Simulation summary

Compound; Space group; Method; Plasmonic quality −ε1/ε2 at 633 nm; Sunlight absorbed by an opaque piece [%]; Daylight through a 10 nm film [%]; Width of hyperbolic range [eV]; Mean interband ε2 from 800 to 2500 nm
CuSbF6; P-31c; DFT-r2SCAN; 0.87; 73; 95; 0.00; 5.6